Simulation summary

MgSnN2 in R3m, on the lattice of MgGeN2 by PBE => lowest zone-center optical phonon frequency (negative if imaginary) 84.17 cm-1
1T-SnSe2 by PET-OMAD-S+D3(BJ) (machine-learned potential) => lowest zone-center optical phonon frequency (negative if imaginary) 145.8 cm-1
trigonal SnSi7C8 in P3m1, -0.8% (0001) biaxial strain by HSE06@PBE => calculated minimum vertical band gap 3.392 eV
L12 NiAu3 in Pm-3m by WC => mean Fermi speed 4.478 10⁵ m/s
monoclinic Sc2InAlN4 in P2/m by WC => calculated minimum vertical band gap 1.433 eV
rhombohedral CuBiTe2 in R3m by PBEsol => unit-cell parameter a 4.332 Å, c 23.21 Å, mass density 6.972 g/cm^3, average distance from each atom to its closest neighbor 2.680 Å
monoclinic HfWN in Cm by r2SCAN => mass density 15.49 g/cm^3, average distance from each atom to its closest neighbor 2.123 Å, unit-cell parameter a 5.318 Å, b-axis length 9.176 Å, c 4.959 Å, conventional unit-cell parameter β 90.00 deg
HSnPS3, atomically thin sheet by HSEsol => electron affinity (EA) 3.5 eV
PtAuCuAl in Pmmm, at 9 GPa by EAM (force field) (remark: doubtful: it relaxed to a cell whose proportions differ from the given one's by over 8%) => volume 14 Å³ per atom
trigonal WMo3S6Se2 in P3m1, +3% (0001) biaxial strain by GFN1-xTB (tight binding) (remark: doubtful: it relaxed to a cell whose proportions differ from the given one's by over 8%) => calculated minimum vertical band gap 0.384 eV
rhombohedral RuNiSi4 in R-3m, at 2.5 GPa by PBEsol => relative volume change -1.460 %
tetragonal TiMoN in I41md, -2.4% [100] uniaxial strain by PBEsol => c 8.235 Å, mass density 7.385 g/cm^3, average distance from each atom to its closest neighbor 2.040 Å, minimum distance from N to its nearest neighbors 2.016 Å, longest N–X distance (X = first-shell neighbor) 2.109 Å, ⟨ε_⊥⟩ 1.246 %